DFT results

V_O in a-In-Ta-O (In:Ta = 5:1), mean over sites / DD-PBE0 (remark: a learned potential made the glass; not checked against measurements) / lowest single-hop barrier (charge +2, the vacancy moves) 0.62 eV